A (001)-oriented surface of Zr3Se [#86] (Zr (out of ZrSe) termination above Se (out of ZrSe) and Zr) was studied in r2SCAN, where its outer atoms move out from slab middle (Zr) equals -0.37 Å.